DFT results

Q: What does r2SCAN give for a Zn atom (bonded to 4 O; 3.57 Å from the defect) at an O vacancy (charge 0; the missing O was bonded to 2 Ga and 1 Zn; nearest metals Ga at 1.4 Å, Ga at 1.5 Å, Zn at 2.1 Å, Zn at 3.1 Å and Ga at 3.1 Å) in a-GaZnO (Ga:Zn = 2:1) (remark: not checked against measurements; a learned potential made the glass; with the core hole its sign may differ)?
A: The initial-state Zn 1s core-level binding energy shift relative to the Zn average in the defect-free film is 0.18 eV and the Zn 1s BE shift (initial state only, same atom, defective minus pristine) is 0.11 eV.

Task: estimate the r2SCAN result for a Zn atom (bonded to 4 O; 2.57 Å from the defect) at interstitial H (charge +1; as a hydroxyl; nearest metals Zn at 2.4 Å, Zn at 2.6 Å, Zn at 2.6 Å, Zn at 2.8 Å and Zn at 2.9 Å) in a-InZnO (In:Zn = 1:5) (remark: not checked against measurements; a learned potential made the glass; includes a lasting rearrangement of the glass; without the cell's charged background, about 0.2 eV higher per unit of positive charge; with the core hole its sign may differ).
Answer: initial-state Zn 1s core-level binding energy shift relative to the Zn average in the defect-free film -0.28 eV and Zn 1s BE shift (initial state only, same atom, defective minus pristine) -0.01 eV

Task: estimate the r2SCAN result for a Zn atom (bonded to 4 O; 2.69 Å from the defect) at interstitial H (charge -1; as a hydroxyl; nearest metals Zn at 2.4 Å, Zn at 2.5 Å, Ga at 2.6 Å, Ga at 2.7 Å and Zn at 2.7 Å) in amorphous Ga-Zn oxide (Ga:Zn = 1:1) (remark: not checked against measurements; a learned potential made the glass; metals trap two of the electrons; includes a lasting rearrangement of the glass; without the cell's charged background, about 0.2 eV higher per unit of positive charge; with the core hole its sign may differ).
Answer: initial-state Zn 1s core-level binding energy shift relative to the Zn average in the defect-free film 0.01 eV and Zn 1s BE shift (initial state only, same atom, defective minus pristine) 0.01 eV

Q: What does r2SCAN give for a Zn atom (bonded to 4 O; 3.34 Å from the defect) at an O vacancy holding one H (charge -1; as H on metal; the missing O was bonded to 1 Ga and 3 Zn; nearest metals Zn at 1.8 Å, Zn at 1.9 Å, Ga at 2.3 Å, Zn at 2.4 Å and Zn at 3.3 Å) in a-GaZnO (Ga:Zn = 1:2) (remark: not checked against measurements; a learned potential made the glass; metals trap two of the electrons, and in HSE06 such forms are almost never as stable as charge +1; includes a lasting rearrangement of the glass; without the cell's charged background, about 0.2 eV higher per unit of positive charge; with the core hole its sign may differ)?
A: The initial-state Zn 1s core-level binding energy shift relative to the Zn average in the defect-free film is -0.18 eV and the Zn 1s BE shift (initial state only, same atom, defective minus pristine) is -0.06 eV.

Task: estimate the r2SCAN result for a Zn atom (bonded to 5 O; to 4 O without the defect; 4.00 Å from the defect) at interstitial H (charge -1; as a hydroxyl; nearest metals Zn at 2.3 Å, Zn at 2.5 Å, In at 2.6 Å, In at 2.6 Å and In at 2.8 Å) in a-InZnO (In:Zn = 1:2) (remark: not checked against measurements; a learned potential made the glass; it may ionize in a larger cell; metals trap two of the electrons, and in HSE06 such forms are almost never as stable as charge +1; includes a lasting rearrangement of the glass; without the cell's charged background, about 0.2 eV higher per unit of positive charge; with the core hole its sign may differ).
Answer: initial-state Zn 1s core-level binding energy shift relative to the Zn average in the defect-free film -0.51 eV and Zn 1s BE shift (initial state only, same atom, defective minus pristine) -0.42 eV

Q: What does r2SCAN give for a Zn atom (with a share of the trapped electrons; neighbours O at 1.93, 2.03 and 2.07 Å; nearest metal Ga at 2.48 Å; 1.55 Å from the defect) at an O vacancy holding one H (charge -1; as H on metal; the missing O was bonded to 2 Ga and 2 Zn; nearest metals Zn at 1.6 Å, Ga at 1.8 Å, Ga at 2.1 Å, Zn at 2.2 Å and Ga at 3.2 Å) in a-GaZnO (Ga:Zn = 5:1) (remark: not checked against measurements; a learned potential made the glass; metals trap two of the electrons; without the cell's charged background, about 0.2 eV higher per unit of positive charge; with the core hole its sign may differ)?
A: The initial-state Zn 1s core-level binding energy shift relative to the Zn average in the defect-free film is 0.29 eV and the Zn 1s BE shift (initial state only, same atom, defective minus pristine) is 0.60 eV.

Task: estimate the r2SCAN result for a Zn atom (bonded to 4 O; 2.30 Å from the defect) at an O vacancy holding one H (charge -1; as H on metal; the missing O was bonded to 1 In and 3 Zn; nearest metals Zn at 1.3 Å, In at 2.0 Å, Zn at 2.1 Å, Zn at 2.3 Å and Zn at 3.1 Å) in a-InZnO (In:Zn = 1:3) (remark: not checked against measurements; a learned potential made the glass; it may ionize in a larger cell; metals trap two of the electrons, and in HSE06 such forms are almost never as stable as charge +1; without the cell's charged background, about 0.2 eV higher per unit of positive charge; with the core hole its sign may differ).
Answer: initial-state Zn 1s core-level binding energy shift relative to the Zn average in the defect-free film 0.39 eV and Zn 1s BE shift (initial state only, same atom, defective minus pristine) 0.21 eV

Task: estimate the r2SCAN result for a Zn atom (bonded to 4 O; 3.41 Å from the defect) at interstitial H (charge +1; as a hydroxyl; nearest metals Zn at 2.5 Å, Ga at 2.5 Å, Zn at 2.5 Å, Zn at 2.6 Å and Zn at 2.7 Å) in a-GaZnO (Ga:Zn = 1:5) (remark: not checked against measurements; a learned potential made the glass; without the cell's charged background, about 0.2 eV higher per unit of positive charge; with the core hole its sign may differ).
Answer: initial-state Zn 1s core-level binding energy shift relative to the Zn average in the defect-free film 0.48 eV and Zn 1s BE shift (initial state only, same atom, defective minus pristine) 0.03 eV

Task: estimate the r2SCAN result for a Zn atom (bonded to 5 O; to 6 O without the defect; 2.67 Å from the defect) at an O vacancy holding one H (charge +1; as H on metal; the missing O was bonded to 2 In and 2 Zn; nearest metals In at 1.8 Å, In at 2.1 Å, Zn at 2.4 Å, Zn at 2.7 Å and Zn at 2.9 Å) in amorphous oxide with a metal composition of In:Ga:Zn = 5:1:6 (remark: not checked against measurements; a learned potential made the glass; includes a lasting rearrangement of the glass; without the cell's charged background, about 0.2 eV higher per unit of positive charge; with the core hole its sign may differ).
Answer: initial-state Zn 1s core-level binding energy shift relative to the Zn average in the defect-free film 0.14 eV and Zn 1s BE shift (initial state only, same atom, defective minus pristine) 0.38 eV

Task: estimate the r2SCAN result for a Zn atom (bonded to 4 O; 3.88 Å from the defect) at interstitial H (charge -1; as a hydroxyl; nearest metals Zn at 2.4 Å, Zn at 2.5 Å, Ga at 2.5 Å, In at 2.8 Å and Ga at 3.0 Å) in amorphous In-Ga-Zn oxide (In:Ga:Zn = 2:1:3) (remark: not checked against measurements; a learned potential made the glass; metals trap two of the electrons, and in HSE06 such forms are almost never as stable as charge +1; includes a lasting rearrangement of the glass; without the cell's charged background, about 0.2 eV higher per unit of positive charge; with the core hole its sign may differ).
Answer: initial-state Zn 1s core-level binding energy shift relative to the Zn average in the defect-free film -0.31 eV and Zn 1s BE shift (initial state only, same atom, defective minus pristine) -0.29 eV